Calculated properties

gaseous CrO2(OH)(OiPr), name: hydroxo(isopropoxo)dioxochromium by PBE0-D3(BJ)//ωB97X-D3(BJ) (remark: not checked against measurements; the double hybrid and the other functionals disagree; the ion is at best metastable) => adiabatic ionization energy 9.79 eV
gaseous BCl2(hmds), name: (bis(trimethylsilyl)amino)dichloroborane by PBE0-D3(BJ)//ωB97X-D3(BJ) (remark: not checked against measurements) => adiabatic ionization energy 8.29 eV
gaseous SMe, name: methanethiyl radical by CCSD(T)//ωB97X-D3(BJ) (remark: not checked against measurements) => adiabatic ionization energy (the cation is rearranged) 7.87 eV
gaseous Ti(OMe)3(NHMe2), name: (dimethylamine)trimethoxotitanium by ωB97M-V//ωB97X-D3(BJ) (remark: not checked against measurements) => adiabatic ionization energy 4.95 eV
gaseous Co(CO)2(SMe2), name: dicarbonyl(dimethyl sulfide)cobalt by ωB97M-V//ωB97X-D3(BJ) (remark: not checked against measurements) => adiabatic ionization energy 5.86 eV
gaseous TeH(NHtBu), name: (tert-butylamido)hydridotellurium by r2SCAN-D4//ωB97X-D3(BJ) (remark: not checked against measurements; the ion is at best metastable) => adiabatic ionization energy 7.29 eV
gaseous NbCl3(NHtBu), name: (tert-butylamido)trichloroniobium by ωB97M-V//ωB97X-D3(BJ) (remark: not checked against measurements) => adiabatic ionization energy 7.14 eV
gaseous GaCl(hfac), name: chloro(hexafluoroacetylacetonato)gallium by ωB97M-V//ωB97X-D3(BJ) (remark: not checked against measurements) => adiabatic ionization energy 7.28 eV
gaseous Co(NH2)(iPr-amd), name: amido(N,N'-diisopropylacetamidinato)cobalt by B2GP-PLYP-D3(BJ)//ωB97X-D3(BJ) (remark: not checked against measurements; a ground state's spin is unsure) => adiabatic ionization energy 7.26 eV